Formula, Symmetry, Case, Method, Remark, Largest atomic magnetic moment [μB], Lowest atomic magnetic moment (negative if opposed to the largest) [μB], Net sum of the atomic magnetic moments (per 6-atom cell) [μB]
OsSi, No. 221, "isolated [111] wire in vacuum, 0.44 nm in diameter,, 6 atoms per unit cell, composition Os3Si3", r2SCAN meta-GGA, "magnetic here, unlike the bulk, perhaps spuriously", 1.02, -0.06, 2.86